DFT results

r2SCAN+U run on orthorhombic tetracalcium aluminoferrite (space group Pnma) finished: effective mass of holes in the a direction = 0.73 m_e, mh* along c = 1.1 m_e
r2SCAN meta-GGA run on orthorhombic Na3MnOS3 (space group Cmc21) finished: mh* along c = 6.5 m_e, effective mass of holes in the b direction = 6.6 m_e, effective mass of holes in the a direction = 9.8 m_e
r2SCAN+U run on monoclinic Mg3MnO2(BO3)2 (space group C2/m) finished: hole band mass in a direction inclined at 13° to [100] = 0.94 m_e, hole mass 13° off the ab-plane normal = 1.4 m_e, effective mass of holes in the b direction = 3.0 m_e
r2SCAN+U run on orthorhombic FrZnNiF6 (space group Imma) finished: effective mass of holes in the a direction = 4.3 m_e, effective mass of holes in the b direction = 5.1 m_e, mh* along c = 7.7 m_e
r2SCAN+rVV10 run on triclinic C11H12BrClN2O2 (space group P-1) finished: effective mass of holes in the [110] direction = 1.9 m_e, m*h (6° off [1−10]) = 15 m_e
r2SCAN+rVV10 run on triclinic C6H7NO6S2 (space group P-1) finished: m*h (8° off [111]) = 7.2 m_e, m*h (5° off [10−1]) = 29 m_e
r2SCAN meta-GGA run on orthorhombic Rb2KF3 (space group Immm) finished: effective mass of holes in the b direction = 1.6 m_e, effective mass of holes in the a direction = 23 m_e, mh* along c = 33 m_e
r2SCAN meta-GGA run on rhombohedral La4Ti3O12 (space group R-3) finished: ab-plane hole mass = 4.4 m_e, mh* along c = 1.4 m_e
r2SCAN+U run on orthorhombic LiFePtO4 (space group Imma) finished: effective mass of holes in the a direction = 0.76 m_e, mh* along c = 5.1 m_e, effective mass of holes in the b direction = 6.8 m_e
r2SCAN+rVV10 run on TlCl3 (space group C2/m) finished: hole mass 5° off the ab-plane normal = 1.9 m_e, effective mass of holes in the b direction = 4.6 m_e, hole band mass in a direction inclined at 5° to [100] = 4.8 m_e
r2SCAN meta-GGA run on tetragonal KBa2AcF8 (space group I-4m2) finished: ab-plane hole mass = 12 m_e
r2SCAN+rVV10 run on triclinic C6H16GeI2P2 (space group P-1) finished: hole mass 13° off the ab-plane normal = 2.0 m_e, m*h (16° off [110]) = 8.6 m_e, m*h (12° off [1−10]) = 22 m_e
r2SCAN+rVV10 run on monoclinic RbBeInBr4 (space group P21/m) finished: effective mass of holes in the b direction = 0.80 m_e, m*h (2° off [101]) = 1.7 m_e, m*h (20° off [10−1]) = 13 m_e
r2SCAN meta-GGA run on Na2YRhO4 (space group P2/m) finished: effective mass of holes in the [10−1] direction = 1.9 m_e, effective mass of holes in the b direction = 2.2 m_e, m*h (6° off [101]) = 3.5 m_e
r2SCAN+rVV10 run on monoclinic ZnScInTe3 (space group P21/m) finished: m*h (18° off [10−1]) = 0.29 m_e, m*h (3° off [101]) = 0.57 m_e, effective mass of holes in the b direction = 0.61 m_e
r2SCAN+rVV10 run on monoclinic C6H12O4·H2O (space group C2) finished: hole band mass in a direction inclined at 10° to [100] = 1.5 m_e, hole mass 10° off the ab-plane normal = 4.1 m_e, effective mass of holes in the b direction = 10 m_e
r2SCAN+rVV10 run on orthorhombic indium monofluoride (space group Aem2) finished: effective mass of holes in the b direction = 0.28 m_e, effective mass of holes in the a direction = 1.5 m_e, mh* along c = 2.0 m_e
r2SCAN+rVV10 run on monoclinic Tl2HI2 (space group C2/m) finished: hole eff. mass (2° from bc-plane normal) = 0.59 m_e, effective mass of holes in the b direction = 1.5 m_e, m* of holes at 2° from the c-axis = 1.9 m_e
r2SCAN+rVV10 run on orthorhombic CsCuPaSe3 (space group Cmcm) finished: effective mass of holes in the a direction = 26 m_e
r2SCAN+rVV10 run on trigonal Ba2SrBi2 (space group P-3m1) finished: ab-plane hole mass = 1.5 m_e, mh* along c = 0.12 m_e
r2SCAN+rVV10 run on monoclinic K2Ag2ThS4 (space group C2/m) finished: effective mass of holes in the b direction = 0.44 m_e, hole band mass in a direction inclined at 2° to [100] = 3.4 m_e, hole mass 2° off the ab-plane normal = 16 m_e
r2SCAN+U run on monoclinic CaMo2O2(PO4)2 (space group C2/c) finished: effective mass of holes in the a direction = 0.33 m_e, effective mass of holes in the b direction = 0.88 m_e, effective hole mass along the ab-plane normal = 19 m_e
r2SCAN+rVV10 run on Ga2SnI6 (space group R3) finished: ab-plane hole mass = 2.1 m_e, mh* along c = 0.64 m_e
r2SCAN meta-GGA run on Zn4V2O9 (space group P-3c1) finished: ab-plane hole mass = 1.2 m_e, mh* along c = 17 m_e
r2SCAN meta-GGA run on orthorhombic Pr2Ta3O8Se2 (space group Pnnm) finished: effective mass of holes in the b direction = 41 m_e, effective mass of holes in the a direction = 46 m_e
r2SCAN meta-GGA run on trigonal Rb3TlTe2O8 (space group P-3m1) finished: ab-plane hole mass = 2.2 m_e, mh* along c = 38 m_e
r2SCAN+rVV10 run on monoclinic Rb2NaYBr6 (space group P21/c) finished: effective hole mass along the ab-plane normal = 5.3 m_e, effective mass of holes in the a direction = 7.2 m_e, effective mass of holes in the b direction = 9.0 m_e
r2SCAN+rVV10 run on HgNO2 (space group P21/c) finished: effective mass of holes in the b direction = 0.63 m_e, hole eff. mass (19° from bc-plane normal) = 1.2 m_e, m* of holes at 19° from the c-axis = 9.1 m_e
r2SCAN+U run on monoclinic NiAuF5 (space group C2/c) finished: mh* along c = 1.9 m_e, effective mass of holes in the b direction = 31 m_e, hole effective mass along a* = 45 m_e
r2SCAN+rVV10 run on orthorhombic Rb2PbBr3Cl (space group Immm) finished: effective mass of holes in the b direction = 0.19 m_e, effective mass of holes in the a direction = 0.27 m_e
r2SCAN meta-GGA run on monoclinic Pb2CuNpO6 (space group C2/m) finished: effective mass of holes in the b direction = 2.0 m_e, m* of holes at 2° from the c-axis = 2.8 m_e, hole eff. mass (2° from bc-plane normal) = 10 m_e
r2SCAN meta-GGA run on monoclinic LaSe2F (space group Cm) finished: effective mass of holes in the b direction = 0.45 m_e, hole eff. mass (15° from bc-plane normal) = 0.57 m_e, m* of holes at 15° from the c-axis = 2.8 m_e